{"compound": "Sc2ZrCo3 intermetallic", "space_group": "P-3m1", "system": "neutral missing Sc atom (site 1 of 3), relative to the pure elements, supercell of 36 atoms", "method": "DFT (PBEsol)", "defect formation energy [eV]": 3.2}
{"compound": "gallium aluminum arsenide Ga4AlAs5", "space_group": "Imm2", "method": "r2SCAN meta-GGA", "hole conductivity effective mass (directional harmonic mean) [m_0]": 0.150}